Simulation summary

| crystal | symmetry | system | functional | remark | result |
|---|---|---|---|---|---|
| TiZrNTe2 | - | sheet, -0.75% biaxial strain in its plane | MACE-MPA-0 (machine-learned potential) | - | strain-induced change in total energy 1.046 meV atom⁻¹; mean in-plane stress (σ_xx + σ_yy)/2 (negative in compression) -1.094 N/m |
| Ga₆InAlN₈ | P4̄2m | +1% biaxial strain in the (001) plane | GFN1-xTB (tight binding) | - | strain-induced change in total energy 1.136 meV atom⁻¹; mean in-plane stress σ_∥ (positive = tensile) 1.357 GPa |
| TiWSi₄ | Amm2 | -3.6% uniaxial strain along [001] | MACE-MPA-0 (machine-learned potential) | doubtful: it relaxed to a cell whose proportions differ from the given one's by over 8% | strain-induced change in total energy 7.236 meV atom⁻¹; stress along the uniaxial loading direction (positive for tension) -4.998 GPa |
| ordered W₀.₇₅Mo₀.₂₅O₃ | P4 | -3% biaxial strain in the (100) plane | PET-OMat-S (machine-learned potential) | - | strain-induced change in total energy 21.12 meV atom⁻¹; mean in-plane stress σ_∥ (positive = tensile) -8.946 GPa |
| In2GaAlN4 | I-4 | +1.5% biaxial strain in the (001) plane | DFT (PBEsol) | - | strain-induced change in total energy 3.238 meV atom⁻¹; mean in-plane stress σ_∥ (positive = tensile) 2.696 GPa |
| CuAu-I-type GaSb₀.₅As₀.₅ | - | +1% biaxial strain in the (001) plane | PET-OMat-S (machine-learned potential) | - | strain-induced change in total energy 1.422 meV atom⁻¹; mean in-plane stress σ_∥ (positive = tensile) 0.831 GPa |
| orthorhombic PdS2 | Pbca | -1.5% biaxial strain in the (001) plane | rev-vdW-DF2 | - | strain-induced change in total energy 3.693 meV atom⁻¹; mean in-plane stress σ_∥ (positive = tensile) -2.381 GPa |
| Si₃CGe₂ | P3m1 | -4.5% biaxial strain in the (0001) plane | SevenNet-0 (machine-learned potential) | doubtful: it relaxed to a cell whose proportions differ from the given one's by over 8% | strain-induced change in total energy 24.86 meV atom⁻¹; mean in-plane stress σ_∥ (positive = tensile) -4.593 GPa |